Calculated properties

| crystal | symmetry | method | remark | DD-r²SCANH direct–fundamental gap difference E_g,dir − E_g [eV] |
|---|---|---|---|---|
| KCuZrSe3 | Cmcm | DD-r2SCANH with spin-orbit coupling | - | 0.00 |
| Rb3SbSe4 | Pnma, No. 62 | DD-r2SCANH with spin-orbit coupling | - | 0.00 |
| Mg4Sb2O9 | P-3c1, No. 165 | DD-r2SCANH with spin-orbit coupling | - | 0.00 |
| ScGa3N4 | Cm, No. 8 | DD-r2SCANH with spin-orbit coupling | - | 0.05 |
| Mg2PbSiP4 | I-4, No. 82 | DD-r2SCANH with spin-orbit coupling | - | 0.48 |
| defect chalcopyrite ZnGa2Te4 | - | DD-r2SCANH with spin-orbit coupling | - | 0.08 |
| Cu2SO4 | Fddd, No. 70 | DD-r2SCANH with spin-orbit coupling | - | 0.05 |
| Mg2CdSe3 | Cc, No. 9 | DD-r2SCANH with spin-orbit coupling | - | 0.00 |
| Li2V4O11 | C2/m, No. 12 | DD-r2SCANH | - | 0.24 |
| MgBe2Te3 | Imm2, No. 44 | DD-r2SCANH with spin-orbit coupling | - | 0.42 |
| Ba4Ti3O10 | Fmm2 | DD-r2SCANH with spin-orbit coupling | - | 0.18 |
| CaSc2O4 | Fd-3m, No. 227 | DD-r2SCANH | - | 0.23 |
| BaY2Te4 | Pnma, No. 62 | DD-r2SCANH with spin-orbit coupling | - | 0.00 |
| CoC6N6H3 | P-31m | DD-r2SCANH | - | 0.00 |
| HgGa2Se3 | P2_1/m, No. 11 | DD-r2SCANH with spin-orbit coupling | - | 0.00 |
| Mg2CdTe3 | Cc | DD-r2SCANH with spin-orbit coupling | - | 0.00 |
| CaRh2O4 | Pnma, No. 62 | DD-r2SCANH with spin-orbit coupling | - | 0.02 |
| Y4Al4O11 | P1, No. 1 | DD-r2SCANH with spin-orbit coupling | - | 0.23 |
| Sr2Ga2GeO7 | P21 | DD-r2SCANH with spin-orbit coupling | - | 0.11 |
| CuPtSbS3 | P212121 | DD-r2SCANH with spin-orbit coupling | - | 0.05 |
| PrVO4 | P21/c | DD-r2SCANH | 4f levels left out | 0.09 |
| pyrochlore Lu2Sn2O7 | - | DD-r2SCANH with spin-orbit coupling | - | 0.00 |
| sulvanite-type Cu3TaS4 | P-43m | DD-r2SCANH with spin-orbit coupling | - | 0.53 |
| CaNb2O6 | P2_1/c, No. 14 | DD-r2SCANH with spin-orbit coupling | - | 0.02 |
| ternary skutterudite Ge3Ir2S3 | - | DD-r2SCANH with spin-orbit coupling | - | 0.28 |
| Sr2SiS4 | P2_1, No. 4 | DD-r2SCANH with spin-orbit coupling | - | 0.16 |
| CdInSbTe | R3m | DD-r2SCANH with spin-orbit coupling | - | 0.00 |
| CuGaSeS | Cc, No. 9 | DD-r2SCANH with spin-orbit coupling | - | 0.00 |
| CuSbS3 | R-3 | DD-r2SCANH with spin-orbit coupling | - | 0.04 |
| LiMgVO4 | Cmcm | DD-r2SCANH | - | 0.15 |
| Th3WN6 | Cmc2_1, No. 36 | DD-r2SCANH with spin-orbit coupling | - | 0.15 |
| Ba2ZnS3 | Pnma, No. 62 | DD-r2SCANH with spin-orbit coupling | - | 0.00 |